Simulation summary

the gas-phase dissociation ZrCl3(Me-amd)⁺ → ZrCl3⁺ + Me-amd, Me-amd: N,N'-dimethylacetamidinato / ωB97M-V//ωB97X-D3(BJ) (remark: not checked against measurements) / dissociation energy at 0 K 4.38 eV